First-principles data

crystal & symmetry & system & theory & result \\
\hline
Hf8Ti24CuC20S16 & R3m & - & r2SCAN & E_f -1.27 eV/atom \\
YTeF & P-6m2 & - & r²SCAN+rVV10 & rigidity modulus 45 GPa; elastic modulus 114 GPa \\
Zr5Te4 & I4/m & - & r²SCAN+rVV10 & rigidity modulus 37 GPa; elastic modulus 95 GPa \\
Na4Cu2Te2S & Cmcm & (001) face & r2SCAN & surface energy per unit area 0.21 J/m2 \\